First-principles data

Crystal & Symmetry & Case & Functional & Remark & Maximum potential energy along the trajectory relative to the perfect crystal [eV] \\
\hline
aluminum antimonide & F$\bar{4}$3m & lattice Al atom given an initial recoil energy, E$_{PKA}$ = 11.9 eV, one run, T = 0 K, 144 atoms, CN = 4 (Sb), initial velocity ≈3° off [110] and 38° off the PKA→bonded neighbor vector, impact parameter b = 0.2 Å to Al 4.4 Å ahead & HSE06 on r²SCAN geometries & not checked against measurements & 10.15 \\